Relaxed structures from a DFT study of HfS2 (P-3m1); 1T polytype, in shear on (0001) along [-1100]

They can include metastable forms, forms that only their symmetry keeps from distorting, and reference structures, such as a clean host or a free molecule. Many lattices were held, and may come from another functional.

The crystal (HfS2), relaxed in r2SCAN+rVV10 with its shear strain held at 1.4% and its other strains free:
{"group": "C2/m", "cell": {"a": 6.287, "b": 3.626, "c": 5.875, "beta": 90.8}, "sites": [["Hf", "2a", 0, 0, 0], ["S", "4i", 0.1637, 0.5, 0.7555]]}

The crystal (HfS2), relaxed in r2SCAN+rVV10 with its shear strain held at 3.5% and its other strains free:
{"group": "C2/m", "cell": {"a": 6.289, "b": 3.625, "c": 5.893, "beta": 92.0}, "sites": [["Hf", "2a", 0, 0, 0], ["S", "4i", 0.1592, 0.5, 0.756]]}

The crystal (HfS2), relaxed in r2SCAN+rVV10 with its shear strain held at 7% and its other strains free:
{"group": "C2/m", "cell": {"a": 6.292, "b": 3.623, "c": 5.951, "beta": 93.96}, "sites": [["Hf", "2a", 0, 0, 0], ["S", "4i", 0.1518, 0.5, 0.758]]}

The crystal (HfS2), relaxed in r2SCAN+rVV10 with its shear strain held at 10.5% and its other strains free:
{"group": "C2/m", "cell": {"a": 6.293, "b": 3.623, "c": 6.043, "beta": 95.86}, "sites": [["Hf", "2a", 0, 0, 0], ["S", "4i", 0.1443, 0.5, 0.7611]]}

The crystal (HfS2), relaxed in r2SCAN+rVV10 with its shear strain held at 14% and its other strains free:
{"group": "C2/m", "cell": {"a": 6.292, "b": 3.623, "c": 6.158, "beta": 97.67}, "sites": [["Hf", "2a", 0, 0, 0], ["S", "4i", 0.137, 0.5, 0.7646]]}

The crystal (HfS2), relaxed in r2SCAN+rVV10 with its shear strain held at 17.5% and its other strains free:
{"group": "C2/m", "cell": {"a": 6.29, "b": 3.624, "c": 6.279, "beta": 99.42}, "sites": [["Hf", "2a", 0, 0, 0], ["S", "4i", 0.1297, 0.5, 0.7681]]}

The crystal (HfS2), relaxed in r2SCAN+rVV10 with its shear strain held at 12.25% and its other strains free:
{"group": "C2/m", "cell": {"a": 6.292, "b": 3.623, "c": 6.099, "beta": 96.78}, "sites": [["Hf", "2a", 0, 0, 0], ["S", "4i", 0.1406, 0.5, 0.7629]]}

The crystal (HfS2), relaxed in rev-vdW-DF2 with its shear strain held at 1.4% and its other strains free:
{"group": "C2/m", "cell": {"a": 6.271, "b": 3.617, "c": 5.848, "beta": 90.8}, "sites": [["Hf", "2a", 0, 0, 0], ["S", "4i", 0.1636, 0.5, 0.7513]]}

The crystal (HfS2), relaxed in rev-vdW-DF2 with its shear strain held at 3.5% and its other strains free:
{"group": "C2/m", "cell": {"a": 6.274, "b": 3.616, "c": 5.866, "beta": 92.0}, "sites": [["Hf", "2a", 0, 0, 0], ["S", "4i", 0.1591, 0.5, 0.7519]]}

The crystal (HfS2), relaxed in rev-vdW-DF2 with its shear strain held at 7% and its other strains free:
{"group": "C2/m", "cell": {"a": 6.278, "b": 3.614, "c": 5.924, "beta": 93.96}, "sites": [["Hf", "2a", 0, 0, 0], ["S", "4i", 0.1516, 0.5, 0.7539]]}

The crystal (HfS2), relaxed in rev-vdW-DF2 with its shear strain held at 10.5% and its other strains free:
{"group": "C2/m", "cell": {"a": 6.279, "b": 3.614, "c": 6.016, "beta": 95.86}, "sites": [["Hf", "2a", 0, 0, 0], ["S", "4i", 0.144, 0.5, 0.7571]]}

The crystal (HfS2), relaxed in rev-vdW-DF2 with its shear strain held at 14% and its other strains free:
{"group": "C2/m", "cell": {"a": 6.278, "b": 3.615, "c": 6.129, "beta": 97.67}, "sites": [["Hf", "2a", 0, 0, 0], ["S", "4i", 0.1366, 0.5, 0.7607]]}

The crystal (HfS2), relaxed in rev-vdW-DF2 with its shear strain held at 17.5% and its other strains free:
{"group": "C2/m", "cell": {"a": 6.277, "b": 3.616, "c": 6.247, "beta": 99.43}, "sites": [["Hf", "2a", 0, 0, 0], ["S", "4i", 0.1291, 0.5, 0.7643]]}

The crystal (HfS2), relaxed in rev-vdW-DF2 with its shear strain held at 8.75% and its other strains free:
{"group": "C2/m", "cell": {"a": 6.279, "b": 3.614, "c": 5.966, "beta": 94.92}, "sites": [["Hf", "2a", 0, 0, 0], ["S", "4i", 0.1478, 0.5, 0.7554]]}

The crystal (HfS2), relaxed in rev-vdW-DF2 with its shear strain held at 12.06% and its other strains free:
{"group": "C2/m", "cell": {"a": 6.279, "b": 3.614, "c": 6.066, "beta": 96.67}, "sites": [["Hf", "2a", 0, 0, 0], ["S", "4i", 0.1407, 0.5, 0.7587]]}

The crystal (HfS2), relaxed in optB88-vdW with its shear strain held at 1.4% and its other strains free:
{"group": "C2/m", "cell": {"a": 6.308, "b": 3.639, "c": 5.889, "beta": 90.8}, "sites": [["Hf", "2a", 0, 0, 0], ["S", "4i", 0.1637, 0.5, 0.7535]]}

The crystal (HfS2), relaxed in optB88-vdW with its shear strain held at 3.5% and its other strains free:
{"group": "C2/m", "cell": {"a": 6.311, "b": 3.637, "c": 5.906, "beta": 92.0}, "sites": [["Hf", "2a", 0, 0, 0], ["S", "4i", 0.1591, 0.5, 0.7541]]}

The crystal (HfS2), relaxed in optB88-vdW with its shear strain held at 7% and its other strains free:
{"group": "C2/m", "cell": {"a": 6.314, "b": 3.635, "c": 5.963, "beta": 93.96}, "sites": [["Hf", "2a", 0, 0, 0], ["S", "4i", 0.1516, 0.5, 0.756]]}

The crystal (HfS2), relaxed in optB88-vdW with its shear strain held at 10.5% and its other strains free:
{"group": "C2/m", "cell": {"a": 6.315, "b": 3.635, "c": 6.049, "beta": 95.87}, "sites": [["Hf", "2a", 0, 0, 0], ["S", "4i", 0.1441, 0.5, 0.7589]]}

The crystal (HfS2), relaxed in optB88-vdW with its shear strain held at 14% and its other strains free:
{"group": "C2/m", "cell": {"a": 6.314, "b": 3.635, "c": 6.157, "beta": 97.69}, "sites": [["Hf", "2a", 0, 0, 0], ["S", "4i", 0.1367, 0.5, 0.7622]]}

The crystal (HfS2), relaxed in optB88-vdW with its shear strain held at 17.5% and its other strains free:
{"group": "C2/m", "cell": {"a": 6.312, "b": 3.636, "c": 6.269, "beta": 99.46}, "sites": [["Hf", "2a", 0, 0, 0], ["S", "4i", 0.1293, 0.5, 0.7654]]}

The crystal (HfS2), relaxed in optB88-vdW with its shear strain held at 12.25% and its other strains free:
{"group": "C2/m", "cell": {"a": 6.314, "b": 3.634, "c": 6.101, "beta": 96.79}, "sites": [["Hf", "2a", 0, 0, 0], ["S", "4i", 0.1404, 0.5, 0.7605]]}
